Computed values

r2SCAN run on ScPtPdZn (No. 119) finished: formation energy per atom = -1.0 eV per atom